First-principles data

1. unsupported 8-cation-layer Hf<sub>0.5</sub>Zr<sub>0.5</sub>O<sub>2</sub> (100) slab cleaved from the tetragonal P42/nmc phase, indexed on a 3.6 × 3.6 × 5.2 Å cell, Hf and Zr in alternate planes, with 5 H2O taken up on each face per 37 Å² cell: r²SCAN+rVV10 (remark: not checked against measurements; some molecules are loosely bound and turn easily; sensitive to the arrangement of H) mean bond length in cation layer 7 (counted from the face with the higher vacuum level) 2.162 Å, mean bond length in cation layer 8 (counted from the face with the higher vacuum level) 2.114 Å
2. a free-standing (101) film of 8 cation layers cut from polar orthorhombic (Pca21) ZrO2, polar axis c, at +1.5% biaxial strain, bare: r²SCAN+rVV10 (remark: not checked against measurements; it may have no barrier to the lower form; only metastable) mean bond length in cation layer 7 (counted from the polarization's positive face) 2.113 Å, mean bond length in cation layer 8 (counted from the polarization's positive face) 2.075 Å
3. a free-standing (011) film of 8 cation layers cut from polar orthorhombic (Pca21) HfO2, polar axis c, in-plane lattice relaxed, with areas as cut, with 1 × (OH⁻ added on the positive face and H⁺ added on the negative face) per 37 Å² cell: r²SCAN+rVV10 (remark: not checked against measurements) mean bond length in cation layer 7 (counted from the polarization's positive face) 2.133 Å, mean bond length in cation layer 8 (counted from the polarization's positive face) 2.074 Å